DFT results

## monoclinic hafnium dioxide (P21/c, monoclinic), substitutional Si impurity at the Hf site adjacent to a substitutional Ti impurity at the Hf site
HSE results
remark: Si_Hf–Ti_Hf(-4) may not be converged; some electrons of Si_Hf(-2) may be the host's own
complex binding energy for (Si_Hf–Ti_Hf)[4-] formed from Si_Hf[2-] + Ti_Hf[2-] (energy released on pairing): -0.36 eV